Simulation summary

| formula | symmetry | system | functional | remark | result |
|---|---|---|---|---|---|
| hydroxylated wurtzite ZnO(0001), with 5.6 bridging OH per nm² | - | reaction O-Sn(OMe)3* + H2O → O-Sn(OH)(OMe)2* + MeOH (co-reactant's ligand exchange; following O-H* + Sn(OMe)4 → O-Sn(OMe)3* + MeOH; the grafted Sn is bonded to one O and one OH of the surface), 1.08 nm² cell | rev-vdW-DF2//r2SCAN+rVV10 | r2SCAN+rVV10 missed its lab check on barriers; a higher saddle may lie on the way; the barrier may be largely the molecule's release from another site; the polar slab has an unscreened field | activation energy from the adsorbed state 0.86 eV; ΔE‡ measured from the infinitely separated reactants -0.33 eV; ΔE‡_rev (adsorbed products) 0.25 eV; overall energy barrier including desorption (largest rise from any state to a later one) 1.17 eV |
| ruthenium monosilicide | Pm$\bar{3}$m, no. 221 | vacancy-mediated migration of Mo, on the Ru sublattice, in a pair with one Ru vacancy | PBEsol on r2SCAN geometries | not checked against measurements; may not be converged with the cell's size | solute–vacancy binding energy (positive = attractive) -0.15 eV |
| CoSi | P213 | B trapped at a vacancy of Si | r2SCAN | not checked against measurements | log10 of the vacancy concentration per host atom required to trap 50% of the B at 100 °C -56.4; log10 of the vacancy concentration per host atom required to trap 50% of the B at 400 °C -31.8; log10 of the vacancy concentration per host atom required to trap 50% of the B at 800 °C -20.5 |
| O vacancy near the a-Al$_{2}$O$_{3}$/ZnO(11$\bar{2}$0) interface | - | 0.5 Å from interface 1 on the amorphous Al$_{2}$O$_{3}$ side | TASK | one site in one model; one charge is only metastable; a lower structure may be missing; the same calculation in HSE06 missed its lab check | defect transition level (+2/0) above E$_{V}$ of ZnO 2.78 eV |
| α-cristobalite SiO$_{2}$(101) surface with 4.9 single silanol groups per nm² | - | C atom (in a molecule with no bond to the surface; bonded to 3 H and Si; one of 3 alike) of intact adsorbed trimethyl(pyrrolidino)silane, coverage 0.61 × 10¹⁴ cm⁻² | PBEsol ΔSCF on r2SCAN+rVV10 geometries | not checked against measurements | core-level C 1s binding-energy shift (relative to C bonded to 3 H and Si in gaseous SiMe3(NC4H8)) 0.00 eV |
| hafnium carbide | Fm$\bar{3}$m, no. 225 | Sn substituting for C ($\mathrm{Sn_{C}}$), rich limits from the elemental reference phases or the onset of spontaneous vacancy formation, neglecting secondary compound phases | optB86b-vdW on r2SCAN geometries | not checked against measurements | defect formation energy of dissolved Sn, Hf-rich chemical potentials, bulk Sn reference 5.25 eV; defect formation energy of dissolved Sn, C-rich chemical potentials, bulk Sn reference 6.67 eV |
| pristine NiSi(010) in the Pnma setting with b as the smallest lattice parameter | - | surface Ni atom (bonded to 4 Si, and to N of the adsorbate; 0.3 Å above the adsorbate-free surface's top heavy atom) beside reacted Ta(NMe2)5 (split into C8H24N4Ta (on Ni and Si) and C2H6N (on Ni and Si)), coverage 0.44 × 10¹⁴ cm⁻² | PBEsol ΔSCF on r2SCAN+rVV10 geometries | its lab check passed, but had no case like this; the thin slab distorts; the surface is metastable, as it has a lower form; its calibration, in a metal, may not carry over; other products may be lower | binding energy of the Ni 2p3/2 photoemission line (zero at the Fermi level, calibrated using one measured line) 852.80 eV |
| m-hafnium oxide | - | Al–Al complex ($\mathrm{Al_{Hf}}$–$\mathrm{Al_{Hf}}$), defect charge -1, electron spin 1/2, point symmetry ~C1 | HSE06 | this charge is never the stable one | total spin population on the Al atoms -0.01 electrons; total spin population on the Hf atoms -0.01 electrons; total spin population on the O atoms 1.02 electrons |